Simulation summary

Calculations on Gd2VO5 (P21/c) with r2SCAN+U yield a density of 6.58 g/cm³ and an energy above competing phases of 44 meV/atom.